According to HSE06+D3(BJ), a sheet of monoclinic Hf5S7Se3 [Cm] (1L) has a calculated band gap of 1.72 eV. According to HSE06, tetragonal RhCo(101) surface [I4_1/amd] (film 13.0 angstroms in thickness) has a calculated band gap of 0.00 eV. At the vdW-DF level, TiTa2W2Mo4 [C2/m] shows a calculated band gap of 0.00 eV. According to HSE12, orthorhombic BaHOCl [Pnma] has a calculated band gap of 7.11 eV.